First-principles data

Q: What does r²SCAN with spin–orbit coupling give for C3H3IO2 (No. 64)?
A: The valence spin splitting is 0.00 meV, the valence spin splitting coefficient α is 0.00 eV Å, the conduction spin splitting is 0.00 meV and the conduction spin splitting coefficient α is 0.00 eV Å.

Task: estimate the r2SCAN result for Ni7Pt3 (No. 25).
Answer: bulk modulus 222 GPa

Q: What does r²SCAN+U give for Ba2NiPaO6 (No. 225)?
A: The electrons per atom (filled shells, Pa 5f) is 1.7, the band centre from the Fermi level (filled shells, Pa 5f) is -2.41 eV, the electrons per atom (filled shells, O 2p) is 4.9 and the band centre from the Fermi level (filled shells, O 2p) is -2.55 eV.

Task: estimate the r2SCAN result for Zn2GeAs4 (No. 62).
Answer: energy above hull 59 meV/atom, cohesive energy 2.78 eV/atom and density 5.50 g/cm³

Q: What does r2SCAN give for K3TlAc2O6 (No. 12)?
A: The distance to the next valence band is 0.00 eV.

Q: What does r2SCAN give for YCoNiP2 (No. 119) (remark: metallic, and in good metals electrons carry most of the heat)?
A: The bulk over shear modulus is 1.54, the longitudinal sound speed is 6.65 km/s, the transverse sound speed is 3.93 km/s, the mean sound speed is 4.35 km/s, the Debye temperature is 539 K and the minimum lattice thermal conductivity is 1.4 W/(m K).

Task: estimate the r²SCAN+U shifted to the HSE06 gap result for CsFeCl3·2H2O (No. 54).
Answer: refractive index at 589 nm (along a) 1.72, refractive index at 589 nm (along b) 1.65 and refractive index at 589 nm (along c) 1.69

Task: estimate the r²SCAN+U result for Li4NiGeO6 (No. 5).
Answer: hole mass (at 9° from [101]) 1.4 m_e, hole mass (along b) 2.3 m_e and hole mass (at 10° from [10−1]) 16 m_e